First-principles data

formula  symmetry  system  method  remark  result
Zr<sub>4</sub>Pt<sub>2</sub>Pd<sub>2</sub>Al<sub>3</sub>Ga  No. 44  -  r2SCAN  -  density of states within about 0.4 eV of the Fermi level 0.599 states/eV per atom; energy of mixing from Zr2PtPdGa2 and Zr2PtPdAl2 in the P-6m2 structure 1.772 meV/atom
ZrPt<sub>4</sub>Hg<sub>4</sub>  No. 139  -  PBEsol  -  density of states within about 0.4 eV of the Fermi level 0.652 states/eV per atom
Ag<sub>6</sub>Cu  No. 139  -  LDA  -  density of states within about 0.4 eV of the Fermi level 0.266 states/eV per atom
hexagonal HfB<sub>2</sub>  -  substitutional niobium impurity at the hafnium site, 1 out of 8  HSE06  -  density of states within about 0.4 eV of the Fermi level 0.124 states/eV per atom
CaCuIn<sub>4</sub>  No. 11  neutral antisite indium on the copper sublattice, 24-atom supercell  mBEEF  -  density of states within about 0.4 eV of the Fermi level 0.313 states/eV per atom
Sc<sub>4</sub>As<sub>2</sub>SeS  No. 10  -  r2SCAN  -  density of states within about 0.4 eV of the Fermi level 0.398 states/eV per atom
Pd<sub>4</sub>Ag<sub>2</sub>Hg  No. 71  -  LDA  -  density of states within about 0.4 eV of the Fermi level 0.785 states/eV per atom
Pt<sub>3</sub>Al  No. 140  substitutional manganese impurity at the aluminum site, 1 out of 8  r2SCAN  doubtful: the cell's symmetry or starting geometry may have kept it from a lower structure  density of states within about 0.4 eV of the Fermi level 0.598 states/eV per atom; spin polarisation near the Fermi level 5.37 %
YIn<sub>15</sub>P<sub>16</sub>  No. 229  -  LDA  -  density of states within about 0.4 eV of the Fermi level 0.502 states/eV per atom
ScZr<sub>2</sub>PdCu<sub>2</sub>Al<sub>3</sub>  No. 38  substitutional gold impurity at the palladium site, 1 out of 4  HSEsol  -  density of states within about 0.4 eV of the Fermi level 0.478 states/eV per atom
Y2Sc2Ge2N  I4/mmm  neutral Y-on-Sc antisite, 35-atom cell  HSE06  -  density of states within about 0.4 eV of the Fermi level 0.503 states/eV per atom
Co<sub>3</sub>Ni  No. 194  -  MS0  -  density of states within about 0.4 eV of the Fermi level 0.693 states/eV per atom; spin polarisation near the Fermi level -53.54 %; largest spin moment on one atom 1.836 μB
SnGe<sub>6</sub>Si  No. 8  substitutional indium impurity at the germanium site (site 4 of 12), 1 out of 36  PBEsol  -  density of states within about 0.4 eV of the Fermi level 0.101 states/eV per atom
Hf<sub>2</sub>Ir<sub>2</sub>CoNiAl<sub>2</sub>  No. 115  -  HSE06  -  density of states within about 0.4 eV of the Fermi level 0.336 states/eV per atom; spin polarisation near the Fermi level 32.78 %; largest spin moment on one atom 1.695 μB
Sr<sub>3</sub>RuO<sub>6</sub>  No. 148  neutral vacancy on the strontium sublattice, 40-atom supercell  r2SCAN+rVV10  -  density of states within about 0.4 eV of the Fermi level 0.331 states/eV per atom; spin polarisation near the Fermi level 94.24 %; net spin moment of the cell 6 μB; largest spin moment on one atom 1.000 μB
monoclinic Li2GeZrSe4  P2/m  Se-site P (next to 2 Ge, 3 Li and 1 Zr), 6.25% P  PBEsol  -  density of states within about 0.4 eV of the Fermi level 0.188 states/eV per atom